crystal	symmetry	case	theory	result
I₄Ra (100)	P1̄, triclinic	11.6 Å film	DFT (PBEsol)	mean distance to the nearest neighbour 3.105 Å; distance between the film's outermost nuclei 11.66 Å; shortest distance between two atoms 2.867 Å
CaGePRh₂ (100)	I4mm, tetragonal	6.0 Å film	DFT (r2SCAN)	mean distance to the nearest neighbour 2.470 Å; distance between the film's outermost nuclei 4.381 Å; shortest distance between two atoms 2.260 Å
SnYbZn (101̄0)	P6₃mc, hexagonal	11.9 Å film	DFT (r2SCAN)	mean distance to the nearest neighbour 2.859 Å; distance between the film's outermost nuclei 10.90 Å; shortest distance between two atoms 2.747 Å
AsGaIn₂P₂ (100)	I4̄m2, tetragonal	8.2 Å film	hybrid DFT (HSE06)	mean distance to the nearest neighbour 2.463 Å; distance between the film's outermost nuclei 6.805 Å; shortest distance between two atoms 2.340 Å
AuCa₂Ga (010)	Amm2, orthorhombic	8.2 Å film	DFT (r2SCAN)	mean distance to the nearest neighbour 2.809 Å; distance between the film's outermost nuclei 6.299 Å; shortest distance between two atoms 2.512 Å
SSb₂Sc₃ (112̄0)	P3̄m1, trigonal	7.8 Å film	DFT (r2SCAN)	mean distance to the nearest neighbour 2.704 Å; distance between the film's outermost nuclei 6.631 Å; shortest distance between two atoms 2.536 Å
MgPb2Sn2S5	R3m	(11-20) surface, 6.0 Å film	hybrid DFT (HSE06)	mean distance to the nearest neighbour 2.514 Å; distance between the film's outermost nuclei 4.183 Å; shortest distance between two atoms 2.332 Å
rhombohedral Po (101̄0)	-	8.2 Å film	DFT (PBEsol)	mean distance to the nearest neighbour 3.072 Å; distance between the film's outermost nuclei 6.377 Å; shortest distance between two atoms 3.005 Å
Cl₃Rb (100)	P1̄, triclinic	5.5 Å film	DFT (r2SCAN)	mean distance to the nearest neighbour 2.538 Å; distance between the film's outermost nuclei 4.353 Å; shortest distance between two atoms 2.284 Å
RhSbSe₄	C2/m, monoclinic	atomically thin sheet, 2 layers	HSE06+D3	mean distance to the nearest neighbour 2.505 Å; height between the outermost atoms 8.972 Å; mean spacing of the layers 5.988 Å
Ag₈Y₃	-	(001) slab, about 11 Å thick ({210} on the underlying cubic axes), with Cu for the outermost Ag	DFT (PBEsol)	mean distance to the nearest neighbour 2.719 Å; height between the outermost atoms 8.280 Å; distance from a replaced site to the nearest atom of the rest of the film 2.577 Å
AsBaPt₂Sb (100)	P2₁/m, monoclinic	9.4 Å film	DFT (r2SCAN)	mean distance to the nearest neighbour 2.719 Å; distance between the film's outermost nuclei 7.705 Å; shortest distance between two atoms 2.449 Å